Simulation summary

a-Al$_{2}$O$_{3}$ (7.2 OH/nm²), Br atom (bonded to Ti; one of 2 alike) of intact adsorbed TiBr4, θ = 0.90 nm⁻²
functional: PBEsol ΔSCF on r2SCAN+rVV10 geometries
remark: its lab check passed, but had no case like this; one small patch, and a learned potential made the glass; the surface is metastable, as it has a lower form; partly dissociated, with a bond stretched by over 18%; a bond of the surface opens
Br 3d5/2 XPS binding energy referred to the vacuum level of the surface before adsorption and calibrated to a single measured peak: 73.15 eV